vdW-DF3-opt1 run on Rh2Sn3 (P63/mmc) finished: N(E) within ~0.2 eV of EF = 0.384 states/eV per atom
PBEsol run on Fe6PtNi2 (C2/m), Ag substituting for Pt, 1 in 4 finished: a = 11.21 angstrom, b = 3.556 angstrom, unit cell dimension c = 5.575 angstrom, doped-site bond distance d_avg, averaged over the 12 nearest neighbours = 2.581 angstrom, volume change per atom = 0.213 %
OFR2 run on Tl2ZrSe3 (P21/m), neutral Zr vacancy, 24-atom cell, from the pure elements (remark: doubtful: it includes the strain energy of another functional's geometry) finished: ΔEf = 6.7 eV
vdW-DF3-opt1 run on kotulskite (PdTe) (P63/mmc), (11-20) surface, 12.5 Å film finished: E_surf = 0.7 J/m2
r²SCAN run on Ba3SrMg8 (R3m), neutral Mg interstitial, 48-atom cell finished: N(E) within ~0.4 eV of EF = 0.789 states/eV per atom
PBEsol run on TiPtAuCu (I-4m2), (100) surface, t_film = 5.8 Å finished: E_surf = 2.1 J/m2
r²SCAN run on W2IrCo (P4/mmm) finished: N(E) within ~0.4 eV of EF = 0.522 states/eV per atom
OFR2 run on B5N3As2 (Cm), silicon on the arsenic site (site 1 of 2), 1/6 substitution finished: calculated E_gap (HOMO-LUMO) = 0.000 eV